Calculated properties

formula  symmetry  case  theory  remark  ΔEf [eV]
monoclinic YBiO4  C2/c  neutral vacant O site, 8f site at (0.18, 0.28, 0.67), O-rich conditions  r2SCAN  -  1.04
CuNbTe2  P21/m  neutral Nb vacancy, Nb-rich  r2SCAN  -  1.58
monoclinic CuNbO3  P2_1/c  neutral vacant O site, lattice site 4e, (x, y, z) = (0.05, 0.06, 0.81), at the O-rich chemical potential  r2SCAN  -  4.42
Sc3Al  P63/mmc  neutral Al vacancy, Al-rich  r2SCAN  -  3.48
tetragonal La2Nd2H  P4/mmm  neutral vacant La site, lanthanum chemical potential at its upper limit  r2SCAN+rVV10  -  1.68
hexagonal Y5Ir3  P6_3/mcm  neutral vacant Y site, Wyckoff position 4d (1/3, 2/3, 0), Y-rich conditions  r2SCAN  -  1.81
Zn2SiO4 phase III  -  neutral vacant Zn site, zinc chemical potential at its upper limit  r2SCAN  -  7.23
hexagonal ErPdSn  P-62m  neutral vacant Sn site, tin chemical potential at its upper limit  r2SCAN  ends as Pd on Sn's site beside a vacancy of Pd  2.38
Ti2WO6  C2/m  neutral Ti vacancy, Ti-rich  r2SCAN+U  -  4.61
rhombohedral La3BiO6  R-3  neutral vacant O site, 18f site at (0.03, 0.22, 0.4), O-rich conditions  r2SCAN  -  4.58
monoclinic Ti3Se4  C2/m  neutral vacant Ti site, Wyckoff 2a, (x, y, z) = (0, 0, 0), Ti-rich chemical potentials  r2SCAN  -  1.42
tetragonal BiOSe  I4/mmm  neutral vacant O site, oxygen chemical potential at its upper limit  r2SCAN  -  3.44
cubic Ti8ON7  Fm-3m  neutral vacant O site, oxygen chemical potential at its upper limit  r2SCAN  -  4.89
hexagonal LaPt2B  P6_222  neutral vacant B site, boron chemical potential at its upper limit  r2SCAN  -  1.32
orthorhombic Ca5Al6O14  Cmc2_1  neutral vacant Al site, Wyckoff 4a, (x, y, z) = (0, 0.2, 0.3), Al-rich chemical potentials  r2SCAN  -  12.03
α-As2Te3  -  neutral vacant As site, As-rich chemical potentials, position 4i, (x, y, z) = (0.12, 0, 0.44)  r2SCAN+rVV10  -  1.30
YZnAl  P63/mmc  neutral Al vacancy, Al-rich  r2SCAN  -  1.93
orthorhombic TiSn3O8  Immm  neutral vacant Sn site, 2b site (0, 0.5, 0.5), under Sn-rich conditions  r2SCAN  -  11.05
tetragonal V8N  P4_2/mnm  neutral vacant vanadium site, V-rich chemical potentials, position 8i, (x, y, z) = (0.11, 0.63, 0)  r2SCAN  -  2.94
tetragonal Ca2ZnSi2O7  P-42_1m  neutral vacant Zn site, zinc chemical potential at its upper limit  r2SCAN  -  6.79
strontium hexaaluminate (SrAl12O19)  -  neutral vacant O site, lattice site 4e, (x, y, z) = (0, 0, 0.15), at the O-rich chemical potential  r2SCAN  -  6.97
ceria (CeO2)  -  neutral vacant Ce site, cerium chemical potential at its upper limit  r2SCAN  -  15.60
tetragonal BaNd2Mn2O7  I4/mmm  neutral vacant O site, 2b site (0, 0, 0.5), under O-rich conditions  r2SCAN+U  -  3.75
rhombohedral ordered In0.5Ga0.5F3  R-3  neutral vacant F site, fluorine chemical potential at its upper limit  r2SCAN  -  5.40